Simulation summary

MgCuSb in P63mc, (10-10) surface, 3.7 Å film by MS0 → work function φ 4.44 eV
MAX-phase GaMo$_2$C, Li on the Mo site, 1 in 16 by DFT-PBEsol → N(E) within ~0.4 eV of E$_F$ 0.532 states/eV per atom
GaIn$_5$Sb$_6$ in C2, (100) face, 13.7 Å film by HISS+SOC → calculated smallest direct gap 1.098 eV
SnSiGe$_2$ in Imm2, (110) face, 11.8 Å film, hydrogen-capped by DFT-r2SCAN → E$_{vac}$ − E$_{CBM}$ 3.46 eV
MgTiCuIn in P4mm by DFT-HSE06 → N(E) within ~0.2 eV of E$_F$ 0.506 states/eV per atom, average Fermi velocity 3.836 10⁵ m/s
GaCoMnNb in F$\bar{4}$3m, (110) face, 4.2 Å film by DFT-PBEsol → average nearest-neighbour interatomic distance 2.391 Å, height difference between the highest and lowest nuclei in the film 2.411 Å, shortest interatomic distance d$_{min}$ 2.345 Å
La$_2$Sr$_3$BaO$_6$ in C2 by DFT-r2SCAN → enthalpy of formation -2.97 eV atom⁻¹
RuY$_2$Ca in P4/mmm, (110) face, 7.2 Å film by HISS → work function φ 3.20 eV
Sn$_4$AuNi$_2$ in R$\bar{3}$m, (11$\bar{2}$0) face, 6.3 Å film by DFT-r2SCAN → N(E) within ~0.2 eV of E$_F$ 0.565 states/eV per atom
Co$_2$MgO$_3$ in Immm by DFT-PBEsol (remark: not the ground state) → calculated bandgap energy 0.00 eV
Zn2Ga2Al3 in C2/m, (100) surface, 17.1 Å film by HSE03 → N(E) within ~0.2 eV of E$_F$ 0.338 states/eV per atom
orthorhombic AlPdY, (001) face, 15.3 Å film by DFT-r2SCAN → work function φ 3.23 eV
wolframite-type MgWO4 in P2/c by DFT-HSE06 → calculated widest band gap in the vicinity of the Fermi level 4.776 eV, calculated energy of the lowest unoccupied state relative to the highest occupied state 4.776 eV [observed: band gap = 4.06 eV (wolframite, direct, optical absorption)]
Ga$_2$In$_2$BAs$_5$ in Cm, (010) face, 4.0 Å film by DFT-PBEsol → surface energy σ 0.45 J m⁻²
Zr$_6$CdMg in Cmmm by SevenNet-0 (machine-learned potential) → shear sound speed (polycrystalline) 1.193 km s⁻¹, Θ$_D$ (elastic) 143.4 K
BiHgAs in P3m1, (11$\bar{2}$0) face, 6.1 Å film by DFT (LDA) (remark: doubtful: it includes the strain energy of another functional's geometry) → surface energy σ 0.44 J m⁻²
AlMoV$_4$ in P4/mmm, Tl on the Al site, 1 in 4 by rMS-RPBEl → N(E) within ~0.4 eV of E$_F$ 0.950 states/eV per atom
K2HgSnSe4 in I-42m, (100) surface, 12.0 Å film by DFT-HSE06 → surface energy σ 0.17 J m⁻²
PtCoWTi in Pmmm, neutral Co vacancy, 32-atom cell, from the pure elements by DFT-HSE06 (remark: doubtful: it includes the strain energy of another functional's geometry) → E$_f$ 1.92 eV
YSi$_3$ in I4/mmm, Bi on the Y site (12-fold site), 1 in 8 by DFT (LDA) → N(E) within ~0.4 eV of E$_F$ 0.390 states/eV per atom
Sn$_3$Ru$_2$Ti$_3$ in P$\bar{6}$2m by DFT-PBEsol → mean atomic volume 17.4 Å3/atom
Ti$_4$C$_3$Bi in P6$_3$/mmc, N on the C site (site 1 of 2), 16.7% N by OFR2 → N(E) within ~0.4 eV of E$_F$ 0.521 states/eV per atom
InZnSc$_6$ in P4/mmm by DFT-r2SCAN → lattice parameter a 4.466 Å, lattice parameter c 8.882 Å
Pd2AuSi4 in R-3m, Ge substituting for Si (7-fold site), 1 in 28 by DFT-PBEsol → substitution energy 0.28 eV
Al$_3$GaN$_2$As$_2$ in P3m1, Ge on the As site (next to 4 Al), 1 in 8 by DFT-r2SCAN → N(E) within ~0.4 eV of E$_F$ 0.119 states/eV per atom
Ga2Al3AsSb4 in P1 by DFT-r2SCAN → calculated widest band gap in the vicinity of the Fermi level 0.793 eV, calculated energy of the lowest unoccupied state relative to the highest occupied state 0.793 eV
UCsO$_3$Br in P2$_1$/m by DFT-r2SCAN → average ε$_∞$ 3.450, mean long-wavelength refractive index 1.857
pyrite-type GeN$_2$, Re on the Ge site, 1 in 8 by DFT-HSE06 (remark: doubtful) → calculated widest band gap in the vicinity of the Fermi level 1.290 eV
MgK$_2$H$_4$ in I4/mmm, (100) face, 10.0 Å film by DFT-PBEsol → E$_{vac}$ − E$_{VBM}$ 3.64 eV
Sb$_7$As in Fmm2 by r2SCAN+D3(BJ) (remark: doubtful) → N(E) within ~0.4 eV of E$_F$ 0.146 states/eV per atom
ScIrGa2, (110) film, about 8 Å thick (on the ordered crystal's own axes), with Hf for the outermost Sc by DFT-r2SCAN → N(E) within ~0.2 eV of E$_F$ 0.450 states/eV per atom
TlRbS$_5$ in Cm, neutral Tl vacancy, 28-atom cell by DFT-HSE06 → calculated widest band gap in the vicinity of the Fermi level 1.730 eV, calculated energy of the lowest unoccupied state relative to the highest occupied state 0.842 eV, net spin magnetic moment per cell 1 μ_B, highest spin magnetic moment among all atomic sites 0.178 μ_B